Within r2SCAN on HSE06 geometries, the sulfur-niobium pair (SO–NbHf) in monoclinic HfO<sub>2</sub> [P2<sub>1</sub>/c] (charge 0, spin 1/2, on the O site with 3 Hf at a mean 2.08 Å, about C1 symmetry, nucleus: Hf with 6 O at 2.04 to 2.34 Å and 1 S at 2.38 Å, 4.41 Å from the atom with the most spin) (remark: hardly checked against measurements for such a metal; the isotropic part lacks core polarization) is found to have an A<sub>iso</sub>(¹⁷⁷Hf) of 21.6 MHz and a ¹⁷⁷Hf anisotropic hyperfine parameter b (A∥ = a + 2b) of 1.27 MHz.
The hydrogen-yttrium pair (H<sub>i</sub>–Y<sub>Zr</sub>) in HfZrO<sub>4</sub> [Pc] (polar orthorhombic phase, Hf and Zr in alternate (001) planes, charge +1, spin 1/2, about C1 symmetry, nucleus: Hf with 7 O at 2.05 to 2.22 Å, 2.15 Å from the atom with the most spin) was studied in r2SCAN on HSE06 geometries (remark: a lower, rearranged state exists; the isotropic part lacks core polarization), where its A<sub>iso</sub>(¹⁷⁷Hf) equals -20.5 MHz and its ¹⁷⁷Hf anisotropic hyperfine parameter b (A∥ = a + 2b) equals 0.59 MHz.
An iron substitutional on hafnium (FeHf) in zircon-type HfSiO<sub>4</sub> (charge 0, spin 3, about C1 symmetry, nucleus: Hf with 8 O at 2.07 to 2.29 Å, 3.83 Å from the atom with the most spin) was studied in HSE06 (remark: hardly checked against measurements for such a metal; the ground state is unsure; the isotropic part lacks core polarization), where its A<sub>iso</sub>(¹⁷⁷Hf) equals -2.90 MHz and its ¹⁷⁷Hf anisotropic hyperfine parameter b (A∥ = a + 2b) equals -0.14 MHz.
A hafnium substitutional on gallium (HfGa) in ZB GaAs (charge 0, spin 1/2, about D2 symmetry, nucleus: Hf with 4 As at 2.58 to 2.59 Å, part of the defect and with the most spin) was studied in r2SCAN on HSE06 geometries (remark: hardly checked against measurements for such a metal; another electronic state than HSE06's; the orbital term is left out, and may be large; the isotropic part lacks core polarization), where its A<sub>iso</sub>(¹⁷⁷Hf) equals 32.7 MHz and its ¹⁷⁷Hf anisotropic hyperfine parameter b (A∥ = a + 2b) equals 6.81 MHz.
The zirconium-hafnium pair (ZrAl–HfAl) in α-Al<sub>2</sub>O<sub>3</sub> [R-3c] (charge -1, spin 1/2, about C1 symmetry, nucleus: Hf with 6 O at 2.06 to 2.21 Å, part of the defect, 2.56 Å from the atom with the most spin) was studied in DD-PBE0 on HSE06 geometries (remark: hardly checked against measurements for such a metal; the orbital term is left out, and may be large; the isotropic part lacks core polarization), where its A<sub>iso</sub>(¹⁷⁷Hf) equals 8.91 MHz and its ¹⁷⁷Hf anisotropic hyperfine parameter b (A∥ = a + 2b) equals -7.38 MHz.
The oxygen-hafnium pair (ON–HfSi) in β-Si<sub>3</sub>N<sub>4</sub> [P6<sub>3</sub>/m] (charge 0, spin 1/2, on the N site with 3 Si at a mean 1.73 Å, about Cs symmetry, nucleus: Hf with 4 N at 1.99 to 2.61 Å and 1 O at 2.08 Å, part of the defect and with the most spin) was studied in r2SCAN on HSE06 geometries (remark: hardly checked against measurements for such a metal; this charge is never the stable one; the orbital term is left out, and may be large; the isotropic part lacks core polarization), where its A<sub>iso</sub>(¹⁷⁷Hf) equals 6.03 MHz and its ¹⁷⁷Hf anisotropic hyperfine parameter b (A∥ = a + 2b) equals 10.8 MHz.